First-principles data

| Compound | System | Functional | Remark | Isotropic hyperfine parameter for ⁶⁹Ga [MHz] | ⁶⁹Ga hyperfine tensor principal component with the smallest absolute value [MHz] | Intermediate-magnitude principal value of the ⁶⁹Ga hyperfine tensor [MHz] | Largest-magnitude ⁶⁹Ga A-tensor principal component [MHz] |
|---|---|---|---|---|---|---|---|
| low-density a-InGaZnO4 model with ρ = 5.24 g·cm⁻³ | Ga atom (neighbours O at 1.84, 1.87 and 1.96 Å; nearest metal Ga at 3.03 Å; 1.75 Å from the defect) with the most spin in its sphere at an O vacancy (charge +1; the missing O was bonded to 2 Ga and 1 Zn; nearest metals Ga at 1.8 Å, Zn at 2.1 Å, Ga at 2.7 Å, Zn at 3.1 Å and Zn at 3.6 Å) | HSE06 on r2SCAN geometries | not checked against measurements; a learned potential made the glass; this method's Ga and In couplings were 30 to 70% too small in two measured radicals; the isotropic part lacks core polarization; this form is never the stable one in HSE06 | 2788 | 2709 | 2710 | 2946 |
| amorphous Ga2O3 | Ga atom (neighbours O at 1.89, 1.89, 1.90, 1.95 and 2.14 Å; nearest metal Ga at 2.87 Å; 4.27 Å from the defect) at an O vacancy holding one H (charge 0; as H on metal; the missing O was bonded to 3 Ga; nearest metals Ga at 1.6 Å, Ga at 1.8 Å, Ga at 2.0 Å, Ga at 3.2 Å and Ga at 3.4 Å) | LAK on r2SCAN geometries | not checked against measurements; a learned potential made the glass; the isotropic part lacks core polarization; this form is never the stable one in HSE06 | 78.6 | 75.6 | 75.9 | 84.3 |
| amorphous ternary oxide containing gallium and zinc in a mole ratio of 1 to 2 | Ga atom (neighbours O at 1.87, 1.88, 2.08 and 2.09 Å; nearest metal Zn at 2.85 Å; 1.94 Å from the defect) with the most spin in its sphere at an O vacancy (charge +1; the missing O was bonded to 1 Ga and 3 Zn; nearest metals Ga at 1.9 Å, Zn at 2.2 Å, Zn at 2.3 Å, Zn at 2.5 Å and Zn at 3.5 Å) | LAK on r2SCAN geometries | not checked against measurements; a learned potential made the glass; it may ionize in a larger cell; the isotropic part lacks core polarization; this form is never the stable one in HSE06 | 2613 | 2552 | 2557 | 2729 |
| amorphous ternary oxide containing gallium and zinc in a mole ratio of 5 to 1 | Ga atom (neighbours O at 1.87, 1.94, 2.02 and 2.04 Å; H at 1.68 Å; nearest metal Ga at 3.02 Å; 1.68 Å from the defect) at an O vacancy holding one H (charge 0; as H on metal; the missing O was bonded to 3 Ga; nearest metals Ga at 1.5 Å, Ga at 1.8 Å, Ga at 2.1 Å, Ga at 3.2 Å and Ga at 3.7 Å) | r2SCAN | not checked against measurements; a learned potential made the glass; this method's Ga and In couplings were 30 to 70% too small in two measured radicals; the isotropic part lacks core polarization; this form is never the stable one in HSE06 | 422 | 397 | 398 | 470 |